Simulation summary

Within r²SCAN, an Au_Si-Al_Si pair in Si (spin state with total moment 1 μB for defect charge -1 and 0 μB for defect charge -2) (remark: one charge would lose its carrier to a band; such values missed their lab check) is found to have a FWHM at 0 K of the luminescence from hole capture by a centre of charge -2 of 0.05 eV. Within r²SCAN, P_O in monoclinic HfO2 in No. 14 (at the O site with 4 Hf neighbors (average distance 2.20 Å), spin moment 1 μB in the +4 charge state and 0 μB in the +3 charge state) (remark: it has rearranged away from the named sites; one charge is never the lowest (negative U); such values missed their lab check) is found to have a PL band width W(0 K) for electron capture by the +4 state of 0.48 eV. A V_Si-F_C pair in 4H-SiC in No. 186 (hk pair with h on the C sublattice and k on the Si sublattice, net magnetic moment 1 μB when the charge is 0 and 0 μB when it is -1) was studied in HSE06 (remark: such values missed their lab check), where its PL band width W(0 K) for electron capture by the 0 state equals 0.42 eV. A V_Ga-Mn_Ga pair in GaN (spin state with total moment 5 μB for defect charge 0 and 4 μB for defect charge -1) was studied in r²SCAN (remark: the spin is unsure; a lower electronic state was found; such values missed their lab check), where its PL band width W(0 K) for electron capture by the 0 state equals 0.31 eV and its FWHM at 0 K of the luminescence from hole capture by a centre of charge -1 equals 0.33 eV. Au_Si in quartz (SiO2) in No. 154 (total spin moment of 1 μB in the -2 charge state and 0 μB in the -3 charge state, with a metastable structure in the -2 charge state) was studied in r²SCAN (remark: an unsure charge correction; such values missed their lab check), where its FWHM at 0 K of the luminescence from hole capture by a centre of charge -3 equals 0.53 eV. Within HSE06, a V_N-Si_N pair in beta-Si3N4 in No. 176 (at N sites with 3 Si neighbors (average 1.74 Å) and 3 Si neighbors (average 1.74 Å), spin moment 0 μB in the -2 charge state and 1 μB in the -3 charge state) (remark: such values missed their lab check) is found to have a FWHM at 0 K of the luminescence from hole capture by a centre of charge -3 of 0.54 eV. A V_Al-Y_Al pair in AlN (total spin moment of 2 μB in the +1 charge state and 3 μB in the 0 charge state, with a metastable structure in the 0 charge state) was studied in DD-r²SCAN (remark: the same atoms are lower as another defect; a lower electronic state was found; such values missed their lab check), where its PL band width W(0 K) for electron capture by the +1 state equals 0.59 eV and its FWHM at 0 K of the luminescence from hole capture by a centre of charge 0 equals 0.62 eV. V_Ge in Ge (spin state with total moment 1 μB for defect charge -3 and 0 μB for defect charge -4) was studied in HISS (remark: such values missed their lab check), where its FWHM at 0 K of the luminescence from hole capture by a centre of charge -4 equals 0.06 eV. Pt on Ga's site in CuAu-I ordered InGaAs2 in P-4m2 (net spin 0 μB at charge +1 and 1 μB at charge 0) was studied in HSE06 (remark: the spin is unsure; such values missed their lab check), where its PL band width W(0 K) for electron capture by the +1 state equals 0.09 eV. Within HISS, interstitial Ru in alpha-Al2O3 in R-3c (net spin 1 μB at charge +3 and 0 μB at charge +2, in a metastable form at charge +2) (remark: such values missed their lab check) is found to have a PL band width W(0 K) for electron capture by the +3 state of 0.76 eV and a FWHM at 0 K of the luminescence from hole capture by a centre of charge +2 of 0.75 eV. Within DD-r²SCAN, Te on O's site in monoclinic ZrO2 in P21/c (on the O site with 3 Zr neighbours at a mean 2.09 Å, net spin 0 μB at charge +2 and 1 μB at charge +1, in a metastable form at charge +1) (remark: it has rearranged away from the named sites; one charge is never the lowest (negative U); such values missed their lab check) is found to have a PL band width W(0 K) for electron capture by the +2 state of 0.51 eV. Within r²SCAN, O_i in monoclinic InGaZnO4 in No. 10 (cation-ordered structure, total magnetic moment 1 μB for q = -1 and 0 μB for q = -2) (remark: one charge is never the lowest (negative U); such values missed their lab check) is found to have a FWHM at 0 K of the luminescence from hole capture by a centre of charge -2 of 0.36 eV. Within r²SCAN, V_O in hexagonal La2O3 in No. 164 (at the O site with 6 La neighbors (average distance 2.73 Å), spin moment 1 μB in the +1 charge state and 0 μB in the 0 charge state) (remark: the host also self-traps holes; such values missed their lab check) is found to have a FWHM at 0 K of the luminescence from hole capture by a centre of charge 0 of 0.39 eV. W on Hf's site in HfZrO4 in Pc (net spin 1 μB at charge +1 and 2 μB at charge 0) was studied in r²SCAN (remark: such values missed their lab check), where its PL band width W(0 K) for electron capture by the +1 state equals 0.52 eV. As_O in β-Ga2O3 (at the O site with 3 Ga neighbors (average distance 1.91 Å), spin moment 1 μB in the 0 charge state and 0 μB in the -1 charge state) was studied in DD-r²SCAN (remark: one charge is never the lowest (negative U); the host also self-traps holes; such values missed their lab check), where its FWHM at 0 K of the luminescence from hole capture by a centre of charge -1 equals 0.48 eV.